PbNa$_{2}$Br$_{4}$ (space group Cmmm) by DFT (PBEsol) -> lowest optical phonon at the zone centre (negative if imaginary) 35.67 cm⁻¹, mean electronic relative permittivity 3.625, long-wavelength refractive index (mean over directions) 1.904